DFT results

Task: estimate the DFT-PBEsol result for tetragonal Ge3 Pb1 (space group I-42d, tetragonal).
Answer: atomic volume 26.8 Å^3/atom

Task: estimate the EAM (force field) result for the tetragonal Ag3 Al1 Au4 (110) surface (space group P4/mmm, tetragonal) (10.5 Å thin film).
Answer: surface formation energy 1.03 J/m2

Task: estimate the MS-PBEl result for rock-salt PuBi (remark: not the ground state).
Answer: total magnetic moment per atom 2.53 μB per atom

Q: What does DFT (r2SCAN) give for a neutral vacant Ge site (site 4 of 5) in monoclinic Ge5 Sn3 (space group Cm, monoclinic) (32-site supercell)?
A: The DOS near E_F (about ±0.4 eV) is 0.186 states/eV per atom.